Ti4Ir2Si3Ge (Amm2) | LAK (remark: doubtful: it includes the strain energy of another functional's geometry) | enthalpy of formation -0.86 eV/atom
Cd1 Ga3 Ni4 (R-3m) | vdW-DF-cx (remark: doubtful: it includes the strain energy of another functional's geometry) | enthalpy of formation -0.26 eV/atom